Calculated properties

Compound, Space group, System, Method, Surface energy [J/m2]
SrLaNb₂O₃N₃, #6, (001) facet, DFT (r2SCAN), 1.32
TlHg₂Cl₅, #11, (111) facet, r2SCAN+rVV10, 0.22
Ca2La2Ag2Se3S3, Pmn21, (123) surface, DFT (r2SCAN), 0.67
SnGeAs₃P, #3, (001) facet, DFT (r2SCAN), 0.58
B2 IrAl, -, (110) facet, DFT (r2SCAN), 1.97
La₂BeO₄, #14, (101) facet, DFT (r2SCAN), 0.92
cubic perovskite KBiO₃, #221, (100) facet, DFT (r2SCAN), 0.75
chalcopyrite CdSiAs₂, -, (101) facet, r2SCAN+rVV10, 0.90